amorphous SiO2 with 4.1 OH per nm², reaction O-H* + Ru(tmm)(CO)3 → O-Ru(CO)3(tmm·H)* (Ru(tmm)(CO)3 = tricarbonyl(trimethylenemethane)ruthenium) at a full inhibitor layer of 2,2,6,6-tetramethyl-3,5-heptanedione (enol) (bound by Hthd + OH* → C11H19O2* + H2O; 1.4 per nm²), less one molecule per cell,, 1.45 nm² cell, gas at 10 Pa by transition-state theory on ωB97M-V//r2SCAN+rVV10 (remark: not checked against measurements; one patch of a glass that a learned potential made; the product can fall back, so it assumes a further step that takes 1 s; the slab has a lower form; with estimated vibrations) -> log10 of the net turnover frequency in s⁻¹ at 150 °C, neglecting competing reactions -4.5, log10 of the net turnover frequency in s⁻¹ at 250 °C, neglecting competing reactions -5.6, log10 of the net turnover frequency in s⁻¹ at 350 °C, neglecting competing reactions -6.9